HfTiS4 [Cmmm] was studied in PBEsol, where its ΔHf equals -1.35 eV/atom.
Zn substituting for Ag (next to 10 Ag and 2 Al) in AgAl [P2/m] (1 in 16) was studied in PBE (remark: doubtful), where its DOS within ~0.4 eV of EF equals 0.285 states/eV per atom.
The (11-20) face of AgSbSeTe [P3m1] (4.2 Å film) was studied in PBE, where its ionization potential (IP) equals 5.08 eV.
Within r2SCAN, N replacing O (NO) in antifluorite K2O [Fm-3m] (1 in 8) is found to have a total magnetic moment per cell of 1.002 Bohr magnetons.
The (001) face of rutile HfO2 (8.0 Å film) was studied in PBEsol, where its EA equals 2.04 eV. Experiment gives HfO2 (phase not stated) an electron affinity of 2.7 eV.
A free-standing 2D crystal of ZrPtP2F2 [Pm] (1 layer) was studied in PBE+D3(BJ), where its ΔHf equals -1.50 eV/atom.
Within MACE-MPA-0 (machine-learned potential), NiCu [C2/m] is found to have a ΔHf of 0.03 eV/atom.
Si2C [Imm2] was studied in PBE, where its lattice constant a equals 3.231 Å, its cell parameter along the b axis equals 10.14 Å and its lattice parameter c equals 4.807 Å.